Computed values

* Zr3HfTi2Ge2Si (Amm2): PBEsol bulk modulus K 140 GPa